Calculated properties

Formula	Case	Method	Remark	Segregation energy from a substitutional site in bulk Ir (negative if bound) [eV]
Co at the Σ11 (113)[1-10] symmetric tilt grain boundary in fcc Ir	substituting on the most compressed Ir site, one solute atom per 0.86 nm²	r2SCAN	this method missed its lab check	-0.06